At the HSE06+D3(BJ) level, AlGaPbBr6 in R3 shows a theoretical E_gap of 3.60 eV. According to TM, a neutral Cu-on-Pd antisite in TaPd2Cu in I4/mmm (32-site supercell, all Δμ = 0 relative to the elemental phases) (remark: doubtful: it includes the strain energy of another functional's geometry) has a formation energy of 1.28 eV. At the PET-OMAD-S (machine-learned potential) level, Bi substituting for Ge in Sc4Ge2O in I4/mmm (1 of 10 replaced) shows a ΔE_sub of 0.61 eV. According to r2SCAN, Nb2Mo3 in P4/mmm has a volume per atom of 16.5 Å3/atom. At the PET-MAD-S 1.6 (machine-learned potential) level, the (11-20) surface of C40 VSi2 in P6222 (5.3 Å film) shows a surface energy γ of 2.39 J/m². According to optPBE-vdW, a (0 0 1) slab of CaMgAuAl in C2/m (7.6 Å thin film) has a work function of 3.39 eV. According to SevenNet-0 (machine-learned potential), Hf3Ga3Al4Tl2 in F222 has a maximum phonon frequency at Γ (simulation cell) of 294.8 1/cm and a mixing energy relative to HfGaAl2 and HfGaTl2 in the I4/mmm structure of 48.52 meV atom⁻¹. At the HISS+SOC level, a (1 0 0) slab of RbMgAgTe2 in I-4m2 (11.2 Å thin film) shows a theoretical smallest valence-to-conduction band gap at the same k-point of 1.617 eV. At the PBEsol level, a (11-20) slab of BaMnP2Se8 in P-3 (9.1 Å thin film) shows a magnetic moment of 0.25 μ_B/atom. At the MACE-MPA-0 (machine-learned potential) level, ordered Na0.5Li0.5S in I-4m2 shows a mixing energy relative to LiS and NaS in the I4/mmm structure of 45.32 meV atom⁻¹. At the r2SCAN level, a neutral Pt-on-Ge antisite (site 2 of 3) in MgY2Pt3Ge4 in P-4m2 (supercell size: 30 atoms) shows an electronic density of states near the Fermi level (within about 0.4 eV) of 0.403 states/eV per atom. At the r2SCAN+rVV10 level, Zr2C in R-3m shows a volume per atom of 17.2 Å3/atom. According to r2SCAN+SOC, S substituting for P (site 1 of 3) in Ca2Ir3RhP4 in C222 (1 of 12 replaced) (remark: doubtful: it includes the strain energy of another functional's geometry) has a ΔE_sub of 0.76 eV. According to PBEsol, the (11-20) surface of LaAu2ZnGa2 in P-3m1 (4.4 Å film) has a work function of 4.25 eV. According to PBEsol, Zn substituting for Cu (next to 6 Ag and 6 Cu) in CoAg3Cu4 in R3m (6.25% Zn doping) has a unit-cell parameter a of 2.687 Å, a length of lattice vector c of 51.66 Å, a mean dopant–neighbour distance over the 12 closest atoms of 2.704 Å and a per-atom volume change ΔV/V0 of 0.517 %. According to HSE06, Al3Ga2N3As2 in C2 has a volume per atom of 14.7 Å3/atom. At the r2SCAN+D3(BJ) level, a sheet of Sb2S3 in P21/m (3 layers) shows an electron affinity χ of 3.97 eV. At the HSE06 level, a (11-20) slab of BeHgS2 in R3m (3.7 Å thin film) shows an electron affinity χ of 3.48 eV. At the r2SCAN level, the (0001) surface of MnNi3 in R-3m (16.2 Å film) shows an electronic density of states near the Fermi level (within about 0.2 eV) of 0.641 states/eV per atom, a spin polarisation of the electronic states near the Fermi level of -52.09 % and a maximum site-projected spin moment of 3.896 Bohr magnetons. According to HSE06, NaCuBrI in P3m1 has a volume per atom of 31.9 Å3/atom. At the vdW-DF3-opt2 level, the (110) surface of Pt5Cu in P4/mmm (7.8 Å film) (remark: doubtful: it includes the strain energy of another functional's geometry) shows a surface energy γ of 2.20 J/m². At the PBEsol level, the (11-20) surface of Zr2Zn2GaAl in P-6m2 (6.4 Å film) shows an electronic density of states near the Fermi level (within about 0.2 eV) of 0.906 states/eV per atom. At the HSE06 level, ilmenite-type CuVO3 in R-3 shows a theoretical largest spacing between adjacent energy levels near the Fermi level of 1.737 eV and a theoretical occupied-unoccupied gap of 1.737 eV. According to PBEsol, UGeTe in I4/mmm has a magnetic moment of 0.59 μ_B/atom. At the LDA level, Si substituting for P in MgCuP in P4/nmm (25% Si doping) shows a theoretical occupied-unoccupied gap of 0.000 eV. According to r2SCAN, Mg3PdAl3Ge2 in P-62m has a volume per atom of 17.5 Å3/atom. At the LAK level, In substituting for Bi (site 1 of 2) in Ca8Bi5S in I-4 (1 of 10 replaced) shows an electronic density of states near the Fermi level (within about 0.4 eV) of 0.280 states/eV per atom. At the optB88-vdW level, RbSnTe2S in P-1 shows an electron band mass of 0.47 m_e. At the PBEsol level, Fe substituting for Al in Pt2CuAl in P4/mmm (1 of 8 replaced) shows an electronic density of states near the Fermi level (within about 0.4 eV) of 0.313 states/eV per atom, a spin polarisation of the electronic states near the Fermi level of -26.21 %, a net spin magnetisation per cell of 4.243 Bohr magnetons and a maximum site-projected spin moment of 3.291 Bohr magnetons. At the r2SCAN level, a (0 1 0) slab of HgIn2PbCl4 in C2/m (6.5 Å thin film) shows a surface energy γ of 0.22 J/m². According to MACE-MPA-0 (machine-learned potential), cubic CdO2 in Pa-3 has a speed of sound (longitudinal, polycrystalline) of 4.936 km/s, a transverse acoustic velocity vT in polycrystalline form of 2.235 km/s and a Debye temperature from elastic constants of 319.4 K. According to SCAN+rVV10, a (0 1 0) slab of KTlCu2Cl4 in I222 (18.4 Å thin film) (remark: doubtful: it includes the strain energy of another functional's geometry) has a surface energy γ of 0.28 J/m².